At the r2SCAN+rVV10 level, MgPdBi (space group F-43m) shows a formation energy of -0.49 eV/atom.
According to r2SCAN, CoGa8Lu2 (space group P4/mmm, No. 123) has a formation energy of -0.46 eV/atom.
According to HSE06 defect energies with mass action, Ta-doped WS2 (10^18.7 cm⁻³) grown at 700 °C with an anion share of 0.1 (remark: in holes, at the solubility limit) has a log10 of the doping limit per cm³ of 20.19.
According to PBE hop and exchange barriers with kinetic Monte Carlo, copper homoepitaxy on the (100) surface with +2% lattice strain, a growth temperature of 410 K and a growth rate of 0.02 ML/s has an atoms swapped into the seed of 0.0 %.
According to HSE06, PtSe4Tl2 (space group I4/m, No. 87) has a calculated least direct gap of 0.62 eV.
According to r2SCAN, AsRhTi (space group Pnma, No. 62) has a formation energy of -0.96 eV/atom.
According to r2SCAN, AlN: AlN with 3 N, 1 Sc and 1 Si added, and 2 Al removed, in charge state +1, structure 2be4e2 has an energy from the start of 0.06 eV.
According to r2SCAN, BaLaMnH6 (space group F-43m) has a density of 5.14 g/cm³, an energy above competing phases of 48 meV/atom and a cohesive energy of 3.08 eV/atom.